First-principles data

LAK ΔSCF on r2SCAN geometries predicts that an O atom (of a hydroxyl; neighbours Zn at 2.02 Å (which has 4 O), In at 2.22 Å (6 O), In at 2.28 Å (6 O); H at 0.989 Å; 0.99 Å from the defect) at interstitial H (charge -1; as a hydroxyl; nearest metals Zn at 2.3 Å, Ga at 2.6 Å, In at 2.7 Å, In at 2.7 Å and In at 2.8 Å) in a-InGaZnO (In:Ga:Zn = 1:2:1) (remark: a learned potential made the glass; metals trap two of the electrons, and in HSE06 such forms are almost never as stable as charge +1; includes a lasting rearrangement of the glass; without the cell's charged background, about 0.2 eV higher per unit of positive charge) has an O 1s binding energy relative to the average for oxygen in the defect-free film of 1.35 eV. GGA-PBEsol predicts that the band of the antisymmetric N-C stretch of CH3 bonded to N (the higher in wavenumber of 2 such; one mode per cell) at the reacting site after the step O-H* + SiMe2(NMe2)2 → O-SiMe(NMe2)2* + CH4 on α-cristobalite SiO2(101) with 4.9 single silanols per nm² (1.6 nm² cell) (remark: the product may have lower forms) has a mean bond distance of the stretching bonds of 1.444 Å. DFT-LDA gives tetragonal (P42/nmc) Hf<sub>0.5</sub>Zr<sub>0.5</sub>O<sub>2</sub> with uncompensated O vacancies on 3.12% of the O sites (polar-phase (001) in-plane lattice, ε<sub>∥</sub> = -2%, this phase in its lowest-energy epitaxial orientation, single quasirandom Hf<sub>16</sub>Zr<sub>16</sub>O<sub>62</sub> supercell) (remark: not checked against measurements) a min(a<sub>pc</sub>, b<sub>pc</sub>, c<sub>pc</sub>) of 4.898 Å, an intermediate pseudo-cubic cell parameter of 5.091 Å and a largest pseudocubic lattice parameter of 5.113 Å. PBEsol ΔSCF on HSE06 geometries gives a Zn atom (bonded to 3 O at 1.99 to 2.06 Å and 1 N at 2.00 Å; bonded to the added N; 7.0 Å into the amorphous InGaZn4O7 from the interface) at N on O's site with added H (charge 0; 6.8 Å into the amorphous InGaZn4O7 from the interface) in a stack of amorphous HfO<sub>2</sub> film on amorphous InGaZn<sub>4</sub>O<sub>7</sub> (remark: atoms' shifts narrowly missed their lab check; one small model of the interface) a Zn 2p binding energy shift relative to the average inside the defect-free amorphous InGaZn<sub>4</sub>O<sub>7</sub> of -0.10 eV, an initial-state (IS) core-level shift ΔE<sub>IS</sub> of Zn 2p, with the mean binding energy inside the defect-free amorphous InGaZn<sub>4</sub>O<sub>7</sub> taken as zero of 0.01 eV and a final-state contribution to the Zn 2p core-level shift relative to the mean line inside defect-free amorphous InGaZn<sub>4</sub>O<sub>7</sub> of -0.11 eV. rev-vdW-DF2 predicts that atomic F on the Mo/Si-terminated tetragonal MoSi2(110) surface (the most weakly bound atom of an adsorbed layer of 5.6 F atoms/nm² (3 per cell), with the others left on the surface, most stable site) has a vertical position of F above the clean surface's outermost atoms of 1.93 Å, a closest fluorine–silicon contact distance of 1.68 Å, a nearest-neighbor F–F distance between this atom and the rest of the layer of 4.54 Å and a F Bader charge of -0.85 e. PBE0-D3(BJ)/SMD//B3LYP-D4 predicts that aqueous H<sub>2</sub>O<sub>2</sub> oxidation of Si(OH)<sub>2</sub>F-CH<sub>2</sub>SiH<sub>3</sub> at its Si-C bond (cluster model of SiC or SiCO) (reactants plus 3 explicit H2O, etchant conc. 1 M, multistep oxidative route) (remark: this method missed its lab check; the change with temperature is unreliable) has a log10(k<sub>Eyring</sub>/s⁻¹) per bond at 80 °C with 1 mol/L etchant of -7.8. r2SCAN on HSE06 geometries gives the Mn<sub>Ga</sub>–Li<sub>Ga</sub> center in GaN (gallium(III) nitride) (charge +1, spin 1/2, about Cs symmetry, nucleus: Li with 3 N at 1.93 to 2.11 Å, part of the defect, 3.01 Å from the atom with the most spin) (remark: the ground state is unsure; may not be the lowest state of this charge; may be spin-contaminated) an a<sub>iso</sub>(⁷Li) of 10.0 MHz, a dipolar HFCC A<sub>dip</sub> of ⁷Li (A∥ = A<sub>iso</sub> + 2A_dip) of -2.38 MHz, a ⁷Li quadrupolar coupling constant C<sub>Q</sub> of 0.34 MHz and a site spin magnetisation (Voronoi-cell integration) of -0.015 electrons. r²SCAN gives Co at the Σ7 (321)[-111] symmetric tilt grain boundary in fcc Ir (substituting on the most compressed Ir site, one solute atom per 0.83 nm²) (remark: this method missed its lab check) a dopant or impurity segregation energy, bulk Ir substitutional site as zero (negative if trapped) of 0.03 eV. HSE gives the N<sub>C</sub>–Be<sub>C</sub> center in diamond (carbon) (charge +1, spin 1, about C3v symmetry, nucleus: Be with 1 N at 1.59 Å and 3 C at 1.71 Å, part of the defect, 1.71 Å from the atom with the most spin) a local p-channel spin population (PAW-sphere projection) of 0.193 electrons. HSE06 on r2SCAN geometries predicts that a Zn atom (bonded to 3 O; to 4 O without the defect; 2.57 Å from the defect) at an O vacancy (charge +2; the missing O was bonded to 1 Ga and 3 Zn; nearest metals Zn at 2.2 Å, Ga at 2.2 Å, Zn at 2.2 Å, Zn at 2.6 Å and Ga at 3.2 Å) in a-InGaZnO (In:Ga:Zn = 2:1:3) (remark: such values missed their lab check; a learned potential made the glass; includes a lasting rearrangement of the glass) has a ⁶⁷Zn quadrupolar coupling constant C_Q of 55.8 MHz. r2SCAN+rVV10 gives a free-standing (0001) La<sub>2</sub>O<sub>3</sub> slab (hexagonal, P-3m1) comprising 4 cation layers (each face with 1 O swapped for 2 F apiece per 53 Å² cell, 2 × 2 lateral supercell, indexing cell 3.9 × 3.9 × 6.1 Å) (remark: not checked against measurements; it may have no barrier to the lower form; only metastable) a distance between cation planes 1 and 2, counting from the side with the higher vacuum potential of 2.968 Å, a distance between cation planes 2 and 3, counting from the side with the higher vacuum potential of 3.154 Å and a distance between cation planes 3 and 4, counting from the side with the higher vacuum potential of 2.961 Å. r²SCAN predicts that Sc diffusion in the fcc Rh matrix, away from grain boundaries (remark: this method missed its lab check) has a migration energy of the Sc–vacancy pair on Rh sites of 1.83 eV. optB86b-vdW gives a 4-layer stack of GaSe in AbbA BccB AbbA BccB stacking (sites lettered from the bottom, anions in capitals) (remark: not checked against measurements; sensitive to the choice of valence shells) an interlayer binding energy E<sub>b</sub> per interface of 18.73 meV Å⁻². r²SCAN predicts that an O atom (bonded to 2 In and 1 Ga; 2.61 Å from the defect) at an O vacancy with one H 2.6 Å away (charge -1; as H on metal; the missing O was bonded to 1 In, 1 Ga and 2 Zn; the metals nearest to the vacant site are Ga at 1.6 Å, In at 1.7 Å, Zn at 2.2 Å, Zn at 2.3 Å and Zn at 3.6 Å) in a-InGaZnO (In:Ga:Zn = 2:1:1) (remark: not checked against measurements; a learned potential made the glass; metals trap two of the electrons, and in HSE06 such forms are almost never as stable as charge +1; without the cell's charged background, about 0.2 eV higher per unit of positive charge; with the core hole its sign may differ) has an O 1s XPS binding energy shift (initial-state approximation) referenced to the mean of all O sites in the defect-free film of -0.41 eV and an O 1s BE shift (initial state only, same atom, defective minus pristine) of 0.08 eV. HSE gives Ag<sub>Ga</sub> in GaAs (gallium(III) arsenide) (most stable geometry for each charge state) a minimum principal component of the elastic dipole tensor for q = 0 (positive = expansive) of 0.2 eV, an intermediate principal elastic dipole component, charge 0 (sign convention: positive = expansive) of 0.2 eV and an elastic dipole tensor, max. principal value (q = 0, > 0 for expansion) of 7.4 eV. optB86b-vdW on r2SCAN geometries predicts that V migration by the interstitial mechanism in Ti3SiC2 (P63/mmc) (remark: not checked against measurements) has a migration barrier within the (001) plane of 0.87 eV and a highest saddle-point energy along the V diffusion path relative to bulk V of 2.99 eV. HSE gives a Ge atom (bonded to 3 Ge at 2.53 to 2.64 Å; 0.0 Å from the defect's centre; 0.5 Å into the Ge from the interface) at a Ge dangling bond (backed by three Ge) (charge -1; 0.5 Å into the Ge from the interface) in a stack of (001) germanium with a nitrided GeO<sub>2</sub> dielectric (remark: one small model of the interface) a Ge IAO charge (ground state) of -0.07 e. CCSD(T)//ωB97X-D3(BJ) gives the gas-phase dissociative ionization e⁻ + As(NHMe)3 → As(NHMe)2 + NHMe⁺ (rearranged) + 2 e⁻ (remark: not checked against measurements) a minimum energy thermochemically required for the reaction at 0 K of 8.79 eV. optB88-vdW//rev-vdW-DF2 predicts that the reaction Mo((CH3)3CN)2(N(CH3)2)2* → Mo((CH3)3CN)2(CH3NCH2)(N(CH3)2)* + H* on Mo(321) precovered with 5.4 Al per nm² (1.67 nm² cell) (remark: the same calculation in rev-vdW-DF2 missed its lab check on clean surfaces' barriers; the clean surface's value is doubtful) has a transition-state energy relative to that on the clean surface, both referenced to the gas phase of 1.62 eV. r²SCAN predicts that an additional Cl atom in a-Ru<sub>37</sub>Ta<sub>37</sub>N<sub>26</sub> (averaged over structural models, ZPE neglected) (remark: not checked against measurements; an unconverged hop may be higher; leaves out a cell with no converged saddle; for H in metallic glasses such barriers are mostly above the measured ones; a learned potential made the glass) has an activation energy Q<sub>p</sub> for permeation from gaseous Cl<sub>2</sub> on a per-atom basis of 3.78 eV. transition-state theory on RPBE predicts that a single Ti adatom at an A step (with a square microfacet) of Co(0001) (remark: the same calculation in r2SCAN+rVV10 missed its lab check on barriers) has a Γ<sub>hop</sub> per path on the terrace at 25 °C of 5.4e+09 s⁻¹, a Γ<sub>hop</sub> per path on the terrace at 100 °C of 1.9e+10 s⁻¹ and a Γ<sub>hop</sub> per path on the terrace at 250 °C of 7.6e+10 s⁻¹. ωB97M-V/SMD//B3LYP-D4 gives the aqueous cleavage of the Al-N bond of Al(OH)2(H2O)-NHAl(OH)2(H2O) (a cluster model of AlN) by NH3 (3 further explicit waters, etchant at 1 mol/L, a path on which the metal first binds the new group) (remark: this method missed its lab check; includes the metal's uptake of water; the metal may hold too few waters; forms with a further bridge, which can be much lower, were left out) a TS2 electronic energy (Al-N bond breaks, vs. free reactants) of -42.6 kJ/mol and an electronic energy of the product complex relative to the isolated reactants of -144.4 kJ/mol. r2SCAN+rVV10 predicts that bilayer GaSe-structure In<sub>2</sub>SSe in AbbA BaaB stacking with S faces meeting at the interface (Se-In-In-S below, S-In-In-Se above) (site letters run upward through the stack, cations lowercase and anions uppercase) (remark: not checked against measurements) has a van der Waals gap (distance between facing atomic planes) of 3.012 Å, a rigid-layer shear mode frequency of 14.7 cm-1 and a layer-breathing mode (LBM) frequency for rigid layers of 26.0 cm-1. PBEsol on HSE06 geometries gives W<sub>Ga</sub> in GaP (gallium(III) phosphide) (charge +1, spin 1, about Td symmetry, nucleus: P with 4 Ga at 2.35 to 2.37 Å, 4.54 Å from the atom with the most spin, mean of 12 alike) (remark: the isotropic part lacks core polarization; in a test radical the isotropic part was over 25% off the all-electron value) an isotropic hfcc a(³¹P) of 1.92 MHz and a b(³¹P) (A∥ = a + 2b) of -0.58 MHz. optB88-vdW//rev-vdW-DF2 gives the reaction Ni(cyclo[C(CHCH3)CHCHCHCH])* → Ni* + cyclo[C(CHCH3)CHCHCHCH]* on Ni/Si-terminated NiSi(010) (axes b < a < c) (remark: the same calculation in rev-vdW-DF2 missed its lab check; a bond is so stretched that an adsorbate may be little more than its pieces; the barrier may be far too high, as the path may not begin at the reactant's lowest pose; the path may not begin at the reactant's pose) an E<sub>TS</sub> − E<sub>IS</sub>, with the adsorbed reactant as initial state of 0.90 eV. r2SCAN ΔSCF on r2SCAN+rVV10 geometries predicts that a Zr atom (in C9H17N2Zr; bonded to 2 N and 5 C, and to 3 O of the surface) of the adsorbed product of the step O-H* + ZrCp(NMe2)3 → O-Zr(C5H5)(NMe2)2* + HNMe2 on hydroxylated β-Ga2O3(010), with 5.8 terminal OH and 5.8 bridging OH per nm² (coverage 0.73 per nm²) (remark: not checked against measurements; the product may have lower forms; less sure for a transition metal in a compound) has a Zr 3d5/2 core-level shift (CLS) vs. gas-phase CpZr(NMe2)3 Zr bonded to 3 N and 5 C of 0.74 eV, an initial-state part of the Zr 3d5/2 shift (relative to Zr bonded to 3 N and 5 C in gaseous ZrCp(NMe2)3) of 1.57 eV and a final-state (screening) part of the Zr 3d5/2 shift (relative to Zr bonded to 3 N and 5 C in gaseous ZrCp(NMe2)3) of -0.83 eV. RPBE on r2SCAN geometries gives the Te PKA in Sb<sub>2</sub>Te<sub>3</sub> (antimony tritelluride) (tetradymite, 3 Sb neighbours, 140 atoms, 0 K, r2SCAN+rVV10 lattice, kick ~3° from a bond line, directed away from the bonded atom, 86° off the nearest bond, θ = 122° from c, impact parameter 1.2 Å at the Te atom 3.7 Å downstream, one simulation after a 11.9 eV kick) (remark: not checked against measurements) a stored energy E<sub>stored</sub> of the displacement damage after structural relaxation of 3.20 eV. r²SCAN gives an O atom (bonded to 1 Ga and 2 Zn; to 2 Ga and 1 Zn without the defect; 3.01 Å from the defect) at interstitial H (charge -1; as a hydroxyl; nearest metals Zn at 2.4 Å, Zn at 2.4 Å, Zn at 2.5 Å, Zn at 2.6 Å and Ga at 2.7 Å) in amorphous Ga-Zn oxide (Ga:Zn = 1:1) (remark: such values missed their lab check; a learned potential made the glass; metals trap two of the electrons; includes a lasting rearrangement of the glass) a C_Q (e²qQ/h) of ¹⁷O of -3.06 MHz and an EFG asymmetry parameter η of 0.55. PBEsol ΔSCF on r2SCAN+rVV10 geometries predicts that a surface O atom (bonded to 2 Hf, and to Ti of the adsorbate; 0.5 Å below the adsorbate-free surface's top heavy atom) beside intact adsorbed TiI4 on hydroxylated (-111) surface of monoclinic HfO<sub>2</sub> with 2.3 terminal and 2.3 bridging OH groups per nm² (coverage 0.76 × 10¹⁴ cm⁻²) (remark: its lab check passed, but had no case like this; a bond of the surface opens) has a binding energy E<sub>b</sub> of the oxygen 1s level with respect to the vacuum level of the surface without adsorbates (calibrated to one measured line) of 536.02 eV and an O 1s chemical shift referenced to the substrate's own O 1s line of 0.67 eV. RPBE//rev-vdW-DF2 gives the elementary step Ni(CH<sub>2</sub>CHCH<sub>2</sub>)<sub>2</sub>* → Ni(CH<sub>2</sub>CHCH<sub>2</sub>)(CH<sub>2</sub>CHCH)* + H* on the Si termination of NiSi<sub>2</sub>(111) at 7.8 nm⁻² Cl precoverage (periodic surface cell of 1.15 square nanometres) (remark: the surface itself rearranges; the layer rearranges into a higher form than its reference, and a lower one may exist; it binds differently on the clean surface) a transition-state energy relative to that on the clean surface, both referenced to the gas phase of 3.49 eV. PBE0-D3(BJ)//ωB97X-D3(BJ) predicts that the gas-phase ligand exchange Ta(CH3)3I2 + Al(CH3)3 → Ta(CH3)4I + Al(CH3)2I (remark: not checked against measurements; the saddle lies below the separated products; a lower saddle may exist) has a singlet TS enthalpy relative to isolated reactants (T = 298 K) of -16.1 kJ/mol. LAK on r2SCAN geometries gives a Ga atom (bonded to 4 O at 1.81 to 1.89 Å) (the higher in coupling of 2 such) in amorphous In-Ga mixed oxide with a molar In-to-Ga ratio of 1:5 (pristine, quenched model 4) (remark: such values missed their lab check; a learned potential made the glass) a ⁷¹Ga quadrupolar coupling constant C_Q of 18.6 MHz.